Computed values

decomposition of surface-bound HCOOH to surface-bound CHOH and O on Mo(110) with 2.7 coadsorbed N(CH3)2 per nm², slab area 1.12 × 10⁻¹⁴ cm² per cell by harmonic transition-state theory on rev-vdW-DF2 (remark: this method missed its lab check on clean surfaces' barriers; the barrier may be too high, as the path starts above the reactants' lowest state) -> 200 °C forward rate constant, log10(k/s⁻¹) 10.0, 300 °C forward rate constant, log10(k/s⁻¹) 10.6, 400 °C forward rate constant, log10(k/s⁻¹) 11.1, log10 of the site-normalized backward rate constant in s⁻¹ at unit coverages, 300 °C -1.9
monoclinic hafnium dioxide (P21/c), Ca–F complex (Ca_{Hf}–F_{i}), total magnetic moment 1 μB for q = -2 and 0 μB for q = -3, metastable configuration at q = -3 by DD-r2SCAN (remark: one charge is never the lowest (negative U); such values missed their lab check) -> FWHM at 0 K of the luminescence from electron capture by a centre of charge -2 0.67 eV
SiH(CH3)3 on the (0001) surface of ruthenium precovered with 5.9 CH3 species per nm², slab area 1.02 × 10⁻¹⁴ cm² per cell by optB88-vdW//rev-vdW-DF2 (remark: the same calculation in rev-vdW-DF2 missed its lab check on clean surfaces; an adsorbed state may be short-lived) -> E_ads (negative if bound) -0.75 eV
amorphous InGaZnO4 (cooled at 3 K/ps), Zn atom (bonded to 4 O; 3.30 Å from the defect) at an O vacancy (charge +2; the missing O was bonded to 2 In and 2 Zn; nearest metals Zn at 2.1 Å, In at 2.2 Å, In at 2.3 Å, Zn at 2.5 Å and Ga at 2.7 Å) by DFT-r2SCAN (remark: not checked against measurements; a learned potential made the glass; includes a lasting rearrangement of the glass; without the cell's charged background, about 0.2 eV higher per unit of positive charge; with the core hole its sign may differ) -> Zn 1s BE shift (initial state only) vs. mean Zn BE of the defect-free film -0.44 eV, initial-state contribution to the Zn 1s binding energy shift, referenced to the same atom with no defect present 0.33 eV
hydrolytic cleavage of the silicon–oxygen bond of the SiO2 model compound Si(OH)F2-OSiH3 by H3O⁺ in aqueous acid, 1 further explicit water, etchant at 1 M, a competing associative pathway, the lowest found being a different one by ωB97M-V/SMD//B3LYP-D4 (remark: this method missed its lab check; with so few waters the barrier may be far off) -> Gibbs free energy of activation ΔG‡ at 25 °C for the greatest climb from the reactants or any previously reached minimum 104.0 kJ mol⁻¹
a-InGaZnO (In:Ga:Zn = 5:1:6), O atom (of a hydroxyl; neighbours Zn at 1.98 Å (which has 4 O), Zn at 2.00 Å (4 O), In at 2.20 Å (5 O); H at 1.007 Å; 1.01 Å from the defect) at interstitial H (charge +1; as a hydroxyl; nearest metals Zn at 2.4 Å, Zn at 2.4 Å, In at 2.6 Å, Ga at 2.7 Å and In at 2.9 Å) by LAK on r2SCAN geometries (remark: such values missed their lab check; a learned potential made the glass) -> C_Q (e²qQ/h) of ¹⁷O -3.68 MHz, EFG asymmetry parameter η 0.60
β-Si3N4(0001) bearing 6.0 NH2 groups and 6.0 NH groups per nm², reaction N-SiH2Cl* + NH3 + NH3 → N-SiH2(NH2)* + NH3·HCl (co-reactant's ligand exchange; following N-H* + SiH2Cl2 → N-SiH2Cl* + HCl; the grafted Si is bonded to one NH of the surface), slab model with a 1.50 nm² lateral cell by transition-state theory on rev-vdW-DF2//r2SCAN+rVV10 (remark: r2SCAN+rVV10 missed its lab check on barriers; the products lie above the transition state) -> log k (base 10, s⁻¹) referenced to the adsorbed state, T = 100 °C 6.8, log k (base 10, s⁻¹) referenced to the adsorbed state, T = 200 °C 7.9, log k (base 10, s⁻¹) referenced to the adsorbed state, T = 300 °C 8.7, log k (base 10, s⁻¹) referenced to the adsorbed state, T = 400 °C 9.2
bare Ge(100), with buckled dimers (p(2×2)), band of the wag of CH2 bonded to C and N (mixed with the umbrella of CH3 bonded to C; 4 modes per cell) at the reacting site after the step Hf(NEtMe)4 → Hf(NEtMe)3* + NEtMe*, 1.3 nm² cell by DFT-PBEsol (remark: not checked against measurements; another conformer than in r2SCAN+rVV10; the product may have lower forms; rough, from few k-points) -> absolute IR intensity A per cell (E ∥ surface, both directions summed) 18 km/mol
hexagonal wurtzite Al0.67Sc0.33N(0001) slab between the Rh-terminated (001) surfaces of two RhAl electrodes shorted together, 8 cation planes thick, ordered alloy with zigzag chains of the rarer cation, CsCl-type RhAl strained to fit the film, abrupt single-domain model, polarized from bottom to top, with one N moved from the film's outermost layer into the electrode at the bottom interface, one per 83 Å², neutral cell by LDA on r2SCAN+rVV10 geometries (remark: not checked against measurements; the electrode is strained by up to 5.3%) -> energy to transfer that N atom into the electrode 3.25 eV
gas-phase dissociative electron attachment e⁻ + Sc(NHMe)3 → Sc(NHMe)2 + NHMe⁻ by r2SCAN-D4//ωB97X-D3(BJ) (remark: not checked against measurements) -> 0 K thermochemical threshold energy 3.55 eV
reaction Ti(N(CH3)2)3(Cp)* → Ti(N(CH3)2)2(Cp)* + N(CH3)2* on Si-terminated C54-TiSi2(111) precovered with 17.6 Ti per nm², slab area 1.82 × 10⁻¹⁴ cm² per cell by rev-vdW-DF2 (remark: the surface itself rearranges) -> dTS(Ti-N), breaking bond 2.85 Å, imaginary frequency of the transition state (magnitude, rigid slab) 69 cm⁻¹, ΔZPE‡ (forward) -0.05 eV
wurtzite GaN (P63mc), Al on Ga's site next to a vacancy of Ga, net spin 2 μB at charge -1 and 1 μB at charge -2 by DFT-HSE06 (remark: such values missed their lab check) -> emission linewidth at 0 K for hole capture by the -2 charge state 0.34 eV
bare Ir(111) surface, ordered monolayer of the thiol C6HF5S (R-SH → RS* + ½ H2, R = pentafluorophenyl), molecules packed at 3.14 per nm², 2 to a cell by optB88-vdW on rev-vdW-DF2 geometries (remark: not checked against measurements; a thicker slab probably binds a little more strongly; a ring has leant over, and binds through its carbons) -> energy of reaction per attached molecule starting from the unfunctionalised substrate and the gas (negative if downhill) -1.92 eV
a-SiO2 (4.1 OH/nm²), reaction O-H* + O-Sn(OH)3* → (O)2Sn(OH)2* + H2O (condensation; following O-H* + SnCl4 → O-SnCl3* + HCl and then O-SnCl3* + H2O → O-SnCl2(OH)* + HCl and then O-SnCl2(OH)* + H2O → O-SnCl(OH)2* + HCl and then O-SnCl(OH)2* + H2O → O-Sn(OH)3* + HCl; the grafted Sn is bonded to one O and one OH of the surface), simulation box cross-sectional area: 1.45 nm2 by transition-state theory on HSE06-D3(BJ)//r2SCAN+rVV10 with a ωB97M-V cluster correction (remark: not checked against measurements; one patch of a glass that a learned potential made; the products lie above the transition state) -> log_10 of the elementary rate constant k in s⁻¹ for passage over the barrier at T = 100 °C 6.9, log_10 of the elementary rate constant k in s⁻¹ for passage over the barrier at T = 200 °C 8.0, log_10 of the elementary rate constant k in s⁻¹ for passage over the barrier at T = 300 °C 8.8, log_10 of the elementary rate constant k in s⁻¹ for passage over the barrier at T = 400 °C 9.3
amorphous In-Ga oxide (In:Ga = 1:5), O atom (neighbours Ga at 1.87 Å (which has 4 O), Ga at 1.93 Å (4 O), Ga at 1.95 Å (5 O); 2.26 Å from the defect) at an O vacancy (charge 0; the missing O was bonded to 1 In and 2 Ga; nearest metals Ga at 1.6 Å, Ga at 2.1 Å, In at 2.2 Å, Ga at 3.0 Å and Ga at 3.3 Å), 1 eV broadening, energy scale calibrated to ZnO's measured peak by LAK with a full core hole on r2SCAN geometries (remark: not checked against measurements; a learned potential made the glass) -> O K-edge absorption cross section at the 1st of 3 peaks 1.16 Mb, oxygen K-edge photoabsorption cross section at peak 2 of 3 0.74 Mb, σ_abs at the 3rd of 3 O K-edge peaks 0.45 Mb
a-InGaZnO (In:Ga:Zn = 2:1:2), In atom (bonded to 5 O; 3.30 Å from the defect) at an O vacancy (charge 0; the missing O was bonded to 1 In, 1 Ga and 1 Zn; nearest metals Ga at 1.6 Å, In at 1.6 Å, Zn at 2.0 Å, In at 3.3 Å and Zn at 3.4 Å) by LAK on r2SCAN geometries (remark: such values missed their lab check, which had only other elements; a learned potential made the glass) -> ¹¹⁵In quadrupole coupling C_Q (eQV_zz/h) -205 MHz
GaF3(s) (R-3c), etch reaction GaF3(s) + Htfac(g) → GaF2(tfac)(g) + HF(g) (tfac = trifluoroacetylacetonate) by HSE06-D3(BJ)//r2SCAN+rVV10 (remark: only r2SCAN+rVV10 has a lab check's verdict) -> total reaction energy per atom removed 1.62 eV
indium zinc oxide (amorphous, 2 In per 1 Zn), In atom (bonded to 5 O at 2.08 to 2.19 Å), undefected host, quenched structure no. 3 by DFT-r2SCAN (remark: such values missed their lab check, which had only other elements; a learned potential made the glass) -> ¹¹⁵In quadrupole coupling C_Q (eQV_zz/h) 127 MHz, EFG asymmetry parameter η 0.62
Co on the Ni site at the (101) twin boundary in MnP-type NiSi, boundary loaded with 0.99 solute atoms per nm² by r2SCAN + Landauer transport (remark: this method missed its lab check on pure metals' clean boundaries; a lower structure may exist; the solute hardly binds there; the solute's site lies off the boundary plane; may not be converged) -> solute contribution to the specific grain boundary resistance 0.15 fΩ m², areal resistance 1.83 fΩ m², 1 − T̄ (T̄ = mean electron transmission probability) 53.3 %, specific Landauer conductance (per unit area) 0.2913 ×10¹⁵ S/m²
V_O near the a-SiO2/β-Ga2O3(-201) interface, 1.2 Å into the β-Ga2O3 from interface 2, at a site bonded to 3 Ga + 1 Si, Fermi level at the VBM of β-Ga2O3, against O2 molecules by DFT-HSE06 (remark: one site in one model; not checked against measurements) -> E^f (q = +1) 3.00 eV, E^f (q = 0) 5.83 eV
As vacancy with added NH near the interface of Al2O3 on As-terminated In0.5Ga0.5As(001), 1.1 Å deep in In0.5Ga0.5As, interface 1, top As-terminated In0.5Ga0.5As(001)/Al2O3 interface by DFT-HSE06 (remark: one site in one model) -> total spin magnetization in charge state -1 0.00 Bohr magnetons
a shorted capacitor of polar (Pca21) Hf0.5Zr0.5O2 (001) between Ta-ended TaN(111) electrodes, 8 cation planes thick, ordered alloy, rock-salt TaN strained to fit the film, abrupt single-domain model, polarization counted from cubic fluorite, with 1/2 O added and 1/2 H added for each outermost cation at its top interface, polarized toward the top interface, at the interface that the polarization points away from by r2SCAN+rVV10 (remark: not checked against measurements; an electrode reconstructed) -> surface density of contacts between the film's Zr and the electrode's Ta 13.9 per nm², minimum distance between Zr in the film and Ta in the electrode 3.00 Å, mean contact distance d(Zr_film–Ta_electrode) 3.48 Å
monolayer InS isostructural with GaSe, on a monolayer of polar Ga2Se3 isostructural with α-In2Se3, 1×1 on 1×1 cells, the polar layer strained to fit, as the polar layer's dipole switches from away from GaSe-type InS to toward it by HSE06 on r2SCAN+rVV10 geometries (remark: not checked against measurements) -> change in the mean electrostatic potential at GaSe-type InS's atoms relative to the polar layer's 1.217 V
bixbyite scandium(III) oxide, Al–vacancy complex (AlSc–VO), Sc site (6 × O, 2.08–2.16 Å), q = +2 by DFT-r2SCAN -> average Bader charge of 2 O atoms 1.8 Å from the defect center -1.50 e, net Bader charge of one oxygen atom located 2.3 Å from the centre of the defect -1.48 e, net Bader charge of one oxygen atom located 2.5 Å from the centre of the defect -1.48 e, average Bader charge of 2 Sc atoms 2.8 Å from the defect center 2.03 e, net Bader charge of one oxygen atom located 2.8 Å from the centre of the defect -1.49 e, net Bader charge of one oxygen atom located 3.1 Å from the centre of the defect -1.39 e